Calculated properties

Crystal & Space group & System & Theory & Result \\
\hline
InGa2AlO6 & C2/m & - & DFT-r2SCAN & formation energy -2.30 eV/atom \\
TaCuO3 & C2/m & (11-1) face & r²SCAN+U+rVV10 & ionization energy 5.86 eV \\
half-Heusler RuZrTe & - & - & DFT-r2SCAN & bulk modulus 151 GPa \\
RbLiBa2Th4CO3F12 & Cmme & - & r²SCAN+rVV10 & net magnetic moment 0.00 μB/atom \\
Ta2FeOsAl2 & P21/m & - & DFT-r2SCAN & net magnetic moment 0.40 μB/atom \\
GeSi8C9 & P31m & - & r²SCAN+rVV10 & net magnetic moment 0.00 μB/atom \\
Be16Mg7N15 & C2/m & neutral N vacancy (VN) & DFT-r2SCAN & change of the net moment by a vacancy 1 μB \\
Mo4Cu2O13 & P-1 & - & DFT-r2SCAN & shear modulus 18 GPa; Young's modulus 47 GPa \\